At the LDA level, a Li-on-Ag substitution (Li_Ag) in AlAgS2 [No. 156] (sublattice concentration 1/9) (remark: doubtful: it includes the strain energy of another functional's geometry) shows a ΔE_sub of -2.3 eV.